[DFT (PBEsol)] α-cristobalite SiO2(101) with 4.9 single silanols per nm², band of the Si-I stretch of I bonded to Si (mixed with the skeletal bend at SiH2 bonded to I and O; one mode per cell) at the reacting site before the step O-SiH2I* + H2O → O-SiH2(OH)* + HI (earlier: SiH2I2 binds at O-H and loses I as HI), 1.6 nm² cell (remark: not checked against measurements; less sure, as it couples to atoms that were held): IR intensity per cell from the dynamic dipole normal to the surface = 4.6 km/mol
[rev-vdW-DF2] Si (001) (2×1 phase, H-capped elsewhere), band of the antisymmetric Si-Cl stretch of Cl bonded to Si (one mode per cell) at the reacting site after the step SiCl2(g) → SiCl2* (at the two atoms of one dimer (bare Ge and bare Ge)), 2.4 nm² cell (remark: not checked against measurements; the product may have lower forms): IR intensity per cell from the dynamic dipole normal to the surface = 0.0 km/mol